Calculations on InTeS in P21/c with HSE06 yield a calculated band gap of 0.49 eV.
Calculations on the indium aluminum selenide InAlSe2 in I4/mcm with HSEsol yield a calculated band gap of 0.00 eV.